SnLa6Sb5 [C2/m] by r²SCAN+rVV10 => ρλ product along the least favorable axis 36.3 ×10⁻¹⁶ Ω m²
Zn11HfMg [C2/m] by DFT (r2SCAN) => ρλ product along the least favorable axis 20.2 ×10⁻¹⁶ Ω m²
Ni2Fe3 [Immm] by DFT (r2SCAN) => ρλ product along the least favorable axis 10.8 ×10⁻¹⁶ Ω m², current spin polarization 80 %
Ga4ZnAu3Ca2 [P-4m2] by DFT (r2SCAN) => ρλ product along the least favorable axis 15.9 ×10⁻¹⁶ Ω m²
Cu3Pt2Ba [P6/mmm] by DFT (r2SCAN) => ρλ product along the least favorable axis 21.0 ×10⁻¹⁶ Ω m²
Ba8RhCu2 [C2/m] by r²SCAN+rVV10 => ρλ product along the least favorable axis 87.1 ×10⁻¹⁶ Ω m², current spin polarization -3 %
NiCaSiN [P4/nmm] by DFT (r2SCAN) => ρλ product along the least favorable axis 37.0 ×10⁻¹⁶ Ω m²
Sc2Pd3In5 [Cmc21] by DFT (r2SCAN) => ρλ product along the least favorable axis 45.6 ×10⁻¹⁶ Ω m²